Calculations on the H(i)–B(Si) complex in 4H-silicon carbide (4H polytype, charge -1, spin 1/2, on the hexagonal site of Si, about C3v symmetry, nucleus: C with 4 Si at 1.88 to 1.89 Å, 3.55 Å from the atom with the most spin, mean of 3 alike) with r2SCAN on HSE06 geometries (remark: in a test radical the isotropic part was over 25% off the all-electron value) yield an isotropic ¹³C hyperfine coupling a of 17.2 MHz and an axial ¹³C hyperfine coupling b (A∥ = a + 2b) of 0.21 MHz.